At the DFT (r2SCAN) level, BaMg3Sn2 (C2/m) shows a formation energy per atom of -0.5 eV atom⁻¹. According to r²SCAN+rVV10, Ca3Pb5Br16 (Cm) has a formation energy per atom of -1.5 eV atom⁻¹. According to DFT (r2SCAN), La2Ni3CuGa4 (P-4m2) has a formation energy per atom of -0.5 eV atom⁻¹. According to DFT (r2SCAN), Ca2SnN2 (Cmce) has a formation energy per atom of -0.8 eV atom⁻¹. According to r²SCAN+rVV10, EuCl3 (P21/m) has a formation energy per atom of -2.4 eV atom⁻¹. When EuCl3 (P63/m) is measured, the formation enthalpy is -223.71 kcal/mol (298 K, solution calorimetry). At the DFT (r2SCAN) level, RuIr6Ga (P4/mmm) shows a formation energy per atom of -0.1 eV atom⁻¹. According to DFT (r2SCAN), Sr2PtGe3 (Fmmm) has a formation energy per atom of -0.8 eV atom⁻¹. At the DFT (r2SCAN) level, Sc4RuAl3 (P4/mmm) shows a formation energy per atom of -0.6 eV atom⁻¹. According to DFT (r2SCAN), Pt3InB (R-3m) has a formation energy per atom of -0.4 eV atom⁻¹. According to r²SCAN+rVV10, C6H6BrFeNO3S2 (P21/c) has a formation energy per atom of -0.4 eV atom⁻¹. At the r²SCAN+rVV10 level, SnSb (Cmcm) shows a formation energy per atom of 0.0 eV atom⁻¹. At the r²SCAN+U level, Ca2Ni2O5 (Pbam) shows a formation energy per atom of -2.0 eV atom⁻¹.